Calculated properties

Calculations on Ba2CuO3 (space group Immm) with DFT (PBEsol) yield a density of states within about 0.4 eV of the Fermi level of 0.126 states/eV per atom. With DFT (PBEsol), we obtain for TaVIr₆Al₄ (space group I4/mmm) (+2.4% axial strain along [001] at fixed cross-section) a density of states within about 0.4 eV of the Fermi level of 0.389 states/eV per atom, an energy relative to the unstrained cell of 9.028 meV/atom and a uniaxial stress, positive in tension of 8.565 GPa. Calculations on MoWIrCu (space group F222) with DFT (LDA) yield a density of states within about 0.4 eV of the Fermi level of 0.941 states/eV per atom. Calculations on L10 MnPd (+2% [001] uniaxial strain) with v2-sregTM yield a density of states within about 0.4 eV of the Fermi level of 0.420 states/eV per atom and a largest spin moment on one atom of 3.904 μB. In the lab, unstrained MnPd (CuAuI type, P4/mmm) shows an ordered moment of 4.4 μB (for Mn, 298 K, neutron diffraction). Calculations on CuGaTe₂ (space group Cm) with DFT (PBEsol) yield a density of states within about 0.4 eV of the Fermi level of 0.196 states/eV per atom. With DFT (r2SCAN), we obtain for Ta₄WCr (space group P4/mmm) a density of states within about 0.4 eV of the Fermi level of 1.000 states/eV per atom. With rev-vdW-DF2, we obtain for HfNbWAl₉ (space group Fmm2) a density of states within about 0.4 eV of the Fermi level of 0.230 states/eV per atom. Calculations on Mg₂IrCu₃ (space group R3̄m) with DFT (PBEsol) yield a density of states within about 0.4 eV of the Fermi level of 0.443 states/eV per atom. With DFT (LDA), we obtain for Ga₂Al₄N₃As₃ (space group Cm) a density of states within about 0.4 eV of the Fermi level of 0.086 states/eV per atom. With hybrid DFT (HSE06), we obtain for Mo₈SiGe₃ (space group P422) a density of states within about 0.4 eV of the Fermi level of 0.618 states/eV per atom. Calculations on NbSi₂ (space group P2₁/m) with DFT (r2SCAN) yield a density of states within about 0.4 eV of the Fermi level of 0.364 states/eV per atom. Calculations on Ga₂GeSb₂Te₇ (space group P3̄m1) (keeping the Sc₂GeSb₂Te₇ lattice) with DFT (LDA) (remark: doubtful) yield a density of states within about 0.4 eV of the Fermi level of 0.351 states/eV per atom. With r²SCAN+SOC, we obtain for Pd9InSb2 (space group P-3m1) a density of states within about 0.4 eV of the Fermi level of 0.357 states/eV per atom. Calculations on VPd₃ (space group P4/mmm) with hybrid DFT (HSE06) yield a density of states within about 0.4 eV of the Fermi level of 0.695 states/eV per atom and a highest zone-centre vibration of the computed cell of 268.9 cm⁻¹. Calculations on BaSrLa₂Au₈ (space group Immm) with r²SCAN+D3(BJ)-ATM yield a density of states within about 0.4 eV of the Fermi level of 0.546 states/eV per atom. With HSE12+SOC, we obtain for Zr₄W₄Al₃Ga (space group Amm2) a density of states within about 0.4 eV of the Fermi level of 0.357 states/eV per atom. Calculations on Ta₅MoPt₂ (space group P4̄m2) with DFT (PBEsol) yield a density of states within about 0.4 eV of the Fermi level of 0.984 states/eV per atom, a shear modulus (Hill average) of 103.5 GPa, a Young's modulus (Hill average) of 272.8 GPa, a highest zone-centre vibration of the computed cell of 243.5 cm⁻¹, an energy of mixing from Mo3Pt and Ta3Pt in the Pm-3n structure of -12.87 meV/atom and a Poisson's ratio (Hill average) of 0.318. With MS1, we obtain for 1T-VS₂ a density of states within about 0.4 eV of the Fermi level of 0.520 states/eV per atom, a spin polarisation near the Fermi level of 78.76 % and a largest spin moment on one atom of 1.200 μB. Calculations on MnVCo₆Al₄ (space group I4/mmm) with DFT (PBEsol) yield a density of states within about 0.4 eV of the Fermi level of 0.619 states/eV per atom, a spin polarisation near the Fermi level of 30.56 %, a shear modulus (Hill average) of 104.3 GPa, a Young's modulus (Hill average) of 266.9 GPa, a highest zone-centre vibration of the computed cell of 385.8 cm⁻¹ and a largest spin moment on one atom of 2.788 μB. Calculations on Nb₃Mo₂Rh (space group P4/mmm) with r²SCAN+SOC yield a density of states within about 0.4 eV of the Fermi level of 0.662 states/eV per atom. Calculations on In₂Ga₂N₃As (space group Pm) with r²SCAN-L yield a density of states within about 0.4 eV of the Fermi level of 0.109 states/eV per atom. Calculations on FrRbSe₄ (space group C2/m) with DFT (r2SCAN) (remark: doubtful: it relaxed to a cell whose proportions differ from the given one's by over 8%) yield a density of states within about 0.4 eV of the Fermi level of 0.498 states/eV per atom. Calculations on Hf₂TaNbSiGe (space group C2/c) with DFT (LDA) yield a density of states within about 0.4 eV of the Fermi level of 0.502 states/eV per atom. Calculations on WSbO₄ (space group Pnc2) with DFT (r2SCAN) yield a density of states within about 0.4 eV of the Fermi level of 0.290 states/eV per atom and a highest zone-centre vibration of the computed cell of 981.7 cm⁻¹.